First-principles data

rev-vdW-DF2 run on C2H4 adsorbed on Ir(111) precovered with 9.7 Zn per nm², 1.03 nm² cell finished: shortest bond from adsorbate C to surface Ir = 2.15 Å, C-H bond length within the adsorbate = 1.10 Å, C-C bond length within the adsorbate = 1.50 Å